Calculated properties

Formula  Symmetry  Method  net moment of the non-4f electrons [μB per formula unit]  non-4f contribution to the magnetisation [T]
rhombohedral Cs3Ho3PuS8  R-3m, no. 166  r2SCAN+rVV10  4  0.10